DFT results

ωB97X-D3(BJ) gives the gas-phase ligand exchange Ti(CH3)2Cp2 + AlH3 → TiH(CH3)2Cp + AlH2Cp a Ti-C distance (reacting bond in the first reactant) of 2.36 Å, a Ti-C Mayer bond order (reacting bond in the first reactant) of 1.91, a Hirshfeld charge on the Ti in the first reactant of 0.34 e, a Al-H distance (reacting bond in the second reactant) of 1.59 Å, a Al-H Mayer bond order (reacting bond in the second reactant) of 0.95 and a Hirshfeld charge on the Al in the second reactant of 0.49 e. r2SCAN meta-GGA predicts that B substituting for Si at the coincidence interface of Si-terminated NiSi2(111) with O-terminated α-quartz SiO2(0001) (substituting on the most compressed Si site, one solute atom per 0.88 nm², matched at 7:4 surface cells, rotated by 19.1°, SiO2 strained by 2.4% and 2.4%) (remark: not checked against measurements; an idealized interface, with no sites tried inside the SiO2; the partner has distorted) has a segregation energy from a substitutional site in bulk NiSi2 (negative if bound) of -0.23 eV. HSE06 hybrid DFT gives O-site N complexed with Hf-site Ga in ordered Hf₀.₅Zr₀.₅O₂ [Pc] (polar orthorhombic phase, Hf and Zr in alternate (001) planes, charge +1, spin 1/2, on the O site with 2 Hf and 1 Zr at a mean 2.11 Å, about C1 symmetry, nucleus: Hf with 7 O at 2.08 to 2.30 Å, 3.07 Å from the atom with the most spin) (remark: the isotropic part lacks core polarization) a principal ¹⁷⁷Hf hyperfine value (smallest in size) of 20.2 MHz, a principal ¹⁷⁷Hf hyperfine value (middle in size) of 20.3 MHz and a principal ¹⁷⁷Hf hyperfine value (largest in size) of 26.8 MHz. r2SCAN meta-GGA gives an O vacancy in amorphous In-Sc oxide (In:Sc = 5:1) (mean over sites) (remark: a learned potential made the glass; not checked against measurements; the RPA puts such levels lower in energy; leaves out sites that trap nothing; at some sites another trap is over 1 eV lower) a transition level below conduction band (+2/0) of -0.54 eV, a transition level below conduction band (+2/0, after any downhill hop at each charge) of -0.70 eV and a transition level below conduction band (+2/0, with both charges kept at one site) of -0.26 eV.